Crystal, Symmetry, System, Theory, Remark, Result
CuRu3K2P4, P-4m2, -, r2SCAN, -, weighted surface energy γ̄ (Wulff shape) 0.73 J/m2; percentage area of the main crystallographic form in the equilibrium habit 42 %; flatness of the Wulff polyhedron 2.68; elongation of the equilibrium crystal habit 1; Wulff crystal sphericity 0.81; 5 nm particle formation energy -0.461 eV/atom
CaN6, Fddd, -, r2SCAN, -, weighted surface energy γ̄ (Wulff shape) 0.29 J/m2; percentage area of the main crystallographic form in the equilibrium habit 56 %; flatness of the Wulff polyhedron 1.17; elongation of the equilibrium crystal habit 1.62; Wulff crystal sphericity 0.85; 5 nm particle formation energy -0.168 eV/atom
Ba3ScNbO6Br, P4/nmm, -, r²SCAN+rVV10, -, weighted surface energy γ̄ (Wulff shape) 0.42 J/m2; percentage area of the main crystallographic form in the equilibrium habit 73 %; elongation of the equilibrium crystal habit 1
Ti5Zn2N4, P-3m1, -, r2SCAN, -, weighted surface energy γ̄ (Wulff shape) 1.43 J/m2; percentage area of the main crystallographic form in the equilibrium habit 65 %; flatness of the Wulff polyhedron 1.27; elongation of the equilibrium crystal habit 1; Wulff crystal sphericity 0.85; 5 nm particle formation energy -1.344 eV/atom
CaMoTeO6, P-421m, -, r2SCAN, -, weighted surface energy γ̄ (Wulff shape) 0.29 J/m2; percentage area of the main crystallographic form in the equilibrium habit 58 %; flatness of the Wulff polyhedron 3.77; elongation of the equilibrium crystal habit 1; 5 nm particle formation energy -2.089 eV/atom
orthorhombic FeB4, -, -, r2SCAN, -, weighted surface energy γ̄ (Wulff shape) 2.15 J/m2; percentage area of the main crystallographic form in the equilibrium habit 38 %; flatness of the Wulff polyhedron 1.1; elongation of the equilibrium crystal habit 1.26; Wulff crystal sphericity 0.93; 5 nm particle formation energy 0.031 eV/atom
ZnTeO4, P4/m, -, PBEsol, -, weighted surface energy γ̄ (Wulff shape) 0.28 J/m2; percentage area of the main crystallographic form in the equilibrium habit 86 %; flatness of the Wulff polyhedron 1; elongation of the equilibrium crystal habit 4.58; 5 nm particle formation energy -1.057 eV/atom
Y3SrSi4, Pmmn, -, r2SCAN, -, weighted surface energy γ̄ (Wulff shape) 0.63 J/m2; percentage area of the main crystallographic form in the equilibrium habit 55 %; flatness of the Wulff polyhedron 2.4; elongation of the equilibrium crystal habit 1.28; Wulff crystal sphericity 0.75; 5 nm particle formation energy -0.645 eV/atom
B3AsO6, P212121, -, r²SCAN+rVV10, with most of the surface rearranged, weighted surface energy γ̄ (Wulff shape) 0.25 J/m2; percentage area of the main crystallographic form in the equilibrium habit 69 %; flatness of the Wulff polyhedron 1.06; elongation of the equilibrium crystal habit 1.41; Wulff crystal sphericity 0.82; 5 nm particle formation energy -2.178 eV/atom
TaRe24Ga4, I-43m, face: (1 0 0), r2SCAN, -, weighted surface energy γ̄ (Wulff shape) 2.73 J/m2; percentage area of the main crystallographic form in the equilibrium habit 55 %; flatness of the Wulff polyhedron 1; elongation of the equilibrium crystal habit 1; Wulff crystal sphericity 0.94; 5 nm particle formation energy 0.311 eV/atom
Li3CsSi4O10, C2/m, -, r²SCAN+rVV10, -, weighted surface energy γ̄ (Wulff shape) 0.69 J/m2; percentage area of the main crystallographic form in the equilibrium habit 59 %; flatness of the Wulff polyhedron 2.6; elongation of the equilibrium crystal habit 1.09; Wulff crystal sphericity 0.75; 5 nm particle formation energy -2.756 eV/atom
CdAg2GeTe4, I-42m, -, r²SCAN+rVV10, -, weighted surface energy γ̄ (Wulff shape) 0.40 J/m2; flatness of the Wulff polyhedron 1.2; elongation of the equilibrium crystal habit 1; Wulff crystal sphericity 0.95; 5 nm particle formation energy -0.066 eV/atom
SbSe2, C2/m, -, r²SCAN+rVV10, -, weighted surface energy γ̄ (Wulff shape) 0.31 J/m2; percentage area of the main crystallographic form in the equilibrium habit 37 %; flatness of the Wulff polyhedron 1.47; elongation of the equilibrium crystal habit 1.38; Wulff crystal sphericity 0.86; 5 nm particle formation energy -0.169 eV/atom
Th3O4Te2, I4/mmm, -, r²SCAN+rVV10, -, weighted surface energy γ̄ (Wulff shape) 0.47 J/m2; percentage area of the main crystallographic form in the equilibrium habit 74 %; flatness of the Wulff polyhedron 5.44; elongation of the equilibrium crystal habit 1; Wulff crystal sphericity 0.59; 5 nm particle formation energy -3.242 eV/atom
Pt4Ti4Ge3Sb, P-43m, -, r2SCAN, -, weighted surface energy γ̄ (Wulff shape) 1.47 J/m2; percentage area of the main crystallographic form in the equilibrium habit 48 %; flatness of the Wulff polyhedron 1; elongation of the equilibrium crystal habit 1; Wulff crystal sphericity 0.94; 5 nm particle formation energy -0.677 eV/atom
Pd2La, I4/mmm, -, r2SCAN, -, weighted surface energy γ̄ (Wulff shape) 1.03 J/m2; percentage area of the main crystallographic form in the equilibrium habit 30 %; flatness of the Wulff polyhedron 1.39; elongation of the equilibrium crystal habit 1; Wulff crystal sphericity 0.92; 5 nm particle formation energy -0.649 eV/atom